monoclinic Ga2AlNAs2 (Pm) / r2SCAN meta-GGA / ⟨d⟩ from the N site to its 4 NNs: 2.056 angstrom
monoclinic InGa3AlNAs4 (Cm) / r2SCAN meta-GGA / ⟨d⟩ from the N site to its 4 NNs: 2.074 angstrom
GaAl2N2As (Cm) / GGA-PBEsol / ⟨d⟩ from the N site to its 4 NNs: 1.992 angstrom